| formula | symmetry | system | method | remark | atomic p spin population ρp (PAW sphere) [electrons] |
|---|---|---|---|---|---|
| monoclinic HfO2 | P21/c | Ca on Hf's site next to N on O's site, charge 0, spin 1/2, on the O site with 3 Hf at a mean 2.08 Å, about C1 symmetry, nucleus: O with 1 N at 1.37 Å, 2 Hf at 2.15 to 2.16 Å and 1 Ca at 2.37 Å, 1.37 Å from the atom with the most spin | DFT-HSE06 | - | 0.137 |
| low quartz (O2Si) | - | zirconium replacing silicon complexed with arsenic replacing silicon, charge 0, spin 1/2, about C1 symmetry, nucleus: O with 2 Si at 1.62 to 1.63 Å, 4.22 Å from the atom with the most spin | DFT-HSE06 | this charge is never the stable one | 0.012 |
| monoclinic O2Zr | - | rhodium replacing zirconium, charge +2, spin 3/2, about C1 symmetry, nucleus: O with 1 Rh at 1.91 Å and 2 Zr at 2.11 to 2.19 Å, 1.91 Å from the atom with the most spin, mean of 2 alike | DFT-HSE06 | a lower, rearranged state exists | 0.081 |
| h-BN | P6_3/mmc | carbon replacing nitrogen complexed with carbon replacing boron, at the measured lattice, charge +1, spin 1/2, about C2v symmetry, nucleus: N with 3 B at 1.43 to 1.46 Å, 2.57 Å from the atom with the most spin, mean of 2 alike | DFT-HSE06 | - | 0.019 |